crystal & space group & case & theory & density of states within about 0.4 eV of the Fermi energy [states/eV per atom] \\
\hline
WTaS$_4$ & P-6m2, #187 & $\mathrm{Br_{S}}$ center (next to 3 Ta), 1-in-16 replacement & rev-vdW-DF2 & 0.248 \\